{"compound": "Si(100)-(2×1) with F-saturated dimers (1 F on each dimer Si)", "system": "one impact of a neutral 25 eV F atom, straight down the normal, aimed 1.31 Å off the Si atom sitting 2.5 Å below the top and 0.63 Å off the Si atom sitting 3.9 Å below the top, slab at 0 K, depth measured downward from the host's highest atom, negative above", "method": "r2SCAN molecular dynamics", "remark": "one trajectory, not a mean", "kinetic energy of the substrate at t = 23.9 fs [eV]": 0.13, "kinetic energy of the substrate at t = 27.7 fs [eV]": 0.14, "kinetic energy of the substrate at t = 41.4 fs [eV]": 7.83, "kinetic energy of the substrate at t = 58.6 fs [eV]": 21.18, "kinetic energy of the substrate at t = 213.6 fs [eV]": 3.26, "kinetic energy of the substrate at t = 344.8 fs [eV]": 3.75}